DFT results

compound; system; method; remark; result
PF2 adsorbed on the (100) facet of RuAl with Al as the terminating layer; -; rev-vdW-DF2; some starts fell apart, so it may be short-lived; "q_ads (Bader) -1.03 e; ΔΦ_ads at an area of 1.07 nm² per adsorbate 0.82 eV; highest unscaled harmonic adsorbate frequency ω_max 711 1/cm"
AlEt3 adsorbed on hydroxylated monoclinic ZrO2(-111), with 4.5 bridging OH per nm²; adsorbed as the whole molecule, 0.75 per square nanometre; r2SCAN+rVV10; a bond of the surface opens; "adsorbate net charge from Bader analysis 0.06 e; ΔE_vac on adsorption 0.48 eV"
SiClI2 adsorbed on C49 TiSi2(021) with Si termination (a < c < b setting); -; rev-vdW-DF2; "the surface itself rearranges; an adsorbate has partly split"; "q_ads (Bader) -0.76 e; ΔΦ_ads at an area of 1.36 nm² per adsorbate -0.29 eV; highest unscaled harmonic adsorbate frequency ω_max 489 1/cm"
AlMeCl2 adsorbed on bare CoSi2(111), ending in a Si-Co-Si trilayer; adsorbed as the whole molecule, 0.91 per square nanometre; r2SCAN+rVV10; at best metastable, as a reacted form is lower in r2SCAN+rVV10; "adsorbate net charge from Bader analysis -0.05 e; work function shift upon adsorption -0.32 eV"
InCp adsorbed on amorphous InGaZnO4 with 6.9 OH per nm²; adsorbed as the whole molecule, 0.86 per square nanometre; r2SCAN+rVV10; "partly dissociated, with a bond stretched by over 18%; one small patch, and a learned potential made the glass; the surface is metastable, as it has a lower form"; "adsorbate net charge from Bader analysis 0.17 e; ΔE_vac on adsorption -0.18 eV"
Hf(NEtMe)4 adsorbed on Mo(110), with half a layer of O in threefold hollows (2×1); adsorbed as the whole molecule, 0.55 per square nanometre; r2SCAN+rVV10; at best metastable, as a reacted form is lower in r2SCAN+rVV10; "adsorbate net charge from Bader analysis 0.31 e; work function shift upon adsorption -1.08 eV"
TiH(N(CH3)2)2Cl adsorbed on Al-terminated γ-TiAl(110); -; rev-vdW-DF2; -; "q_ads (Bader) -1.53 e; ΔΦ_ads at an area of 1.37 nm² per adsorbate -0.52 eV; highest unscaled harmonic adsorbate frequency ω_max 3008 1/cm"
H2O on fluorinated α-Al2O3(0001) (5.1 terminal and 5.1 bridging F per nm²); adsorbed as the whole molecule, 0.73 per square nanometre; r2SCAN+rVV10; a bond of the surface opens; "adsorbate net charge from Bader analysis 0.01 e; ΔE_vac on adsorption -1.00 eV"
AlMe2Cl adsorbed on a free monolayer of h-BN; adsorbed as the whole molecule, 0.74 per square nanometre; r2SCAN+rVV10; -; "adsorbate net charge from Bader analysis 0.01 e; ΔE_vac on adsorption 0.66 eV"
ClF3 on the 2×1 Si(100) surface, each dimer half NH2- and half H-terminated, with the NH2 ends all on one side of the row; adsorbed as the whole molecule, 0.85 per square nanometre; r2SCAN+rVV10; at best metastable, as a reacted form is lower in r2SCAN+rVV10; "adsorbate net charge from Bader analysis -0.52 e; ΔE_vac on adsorption 0.59 eV"
Cu(hfac)2 adsorbed on Al-terminated θ-CuAl2(001) precovered with 21.9 Cu per nm²; 1.83 nm² cell, hfac: hexafluoroacetylacetonate; rev-vdW-DF2; "the surface itself rearranges; the layer rearranges into a lower form than its reference; it may split as it lands; the layer is metastable"; "q_ads (Bader) -1.29 e; adsorbate-induced work function change 0.41 eV; highest unscaled harmonic adsorbate frequency ω_max 3149 1/cm"
H* on Ru(0001) with 7.9 pre-adsorbed H* per nm²; supercell area of 1.02 nm²; rev-vdW-DF2; -; "q_ads (Bader) -0.23 e; adsorbate-induced work function change 0.00 eV; highest unscaled harmonic adsorbate frequency ω_max 1109 1/cm"